Within r2SCAN, orthorhombic O6 Pb2 Ru1 Zr1 (space group Pmm2, no. 25) is found to have a density of states within about 0.2 eV of the Fermi energy of 0.195 states/eV per atom, a spin polarisation near the Fermi level of -88.70 % and a maximum spin magnetic moment on a single atom of 1.440 μB.